Compound & Symmetry & Case & Functional & Remark & Surface energy [J/m²] \\
\hline
(10$\bar{1}$0)-oriented AlGa$_5$Sb$_5$As surface & P3m1, no. 156 & - & r2SCAN+rVV10 & - & 0.6 \\
(10$\bar{1}$1)-oriented ZnPt$_8$ surface & P$\bar{3}$m1, no. 164 & - & r²SCAN & - & 1.7 \\
(11$\bar{2}$6)-oriented HfMnO$_3$ surface & R3c, no. 161 & - & r²SCAN & - & 1.5 \\
(1 1 1)-oriented Ta$_7$La$_8$PO$_{32}$ surface & P1, no. 1 & - & r²SCAN & - & 0.9 \\
(0 2 1)-oriented Ni$_2$Mg$_3$ surface & P2$_1$/m, no. 11 & treated as non-magnetic & r²SCAN & perhaps lowered by a distortion & 1.1 \\
(01$\bar{1}$3)-oriented Th$_2$KTe$_3$ surface & P$\bar{3}$m1, no. 164 & - & r²SCAN & - & 0.5 \\
YScSe3 & R3c & (01-12) surface & r²SCAN & - & 0.5 \\
(0 1 1)-oriented Ag$_2$BaSiO$_4$ surface & I222, no. 23 & - & r²SCAN & - & 0.7 \\
(1 0 1)-oriented Sc$_5$O$_2$N$_3$ surface & C2/m, no. 12 & - & r²SCAN & - & 1.8 \\
(1 1 6)-oriented Al$_2$SrGe$_2$ surface & I4/mmm, no. 139 & - & r²SCAN & - & 0.7 \\
BaLaBiZnO6 & Pc & (010) surface & r²SCAN & - & 1.0 \\
(0 0 1)-oriented KMg$_3$AlGe$_3$O$_{11}$HF surface & P1, no. 1 & - & r²SCAN & - & 0.3 \\
(1 2 1)-oriented SnHf$_3$O$_8$ surface & Pmmm, no. 47 & - & r²SCAN & - & 1.6 \\
(0 0 1)-oriented Pd$_2$SrAs$_2$ surface & P4/mmm, no. 123 & - & r²SCAN & - & 0.7 \\
PdSiB2O6 & I-42d & (110) surface, another cut & r2SCAN+rVV10 & may be polar & 1.5 \\
InAlTe2 & C2/c & (001) surface & r2SCAN+rVV10 & - & 0.2 \\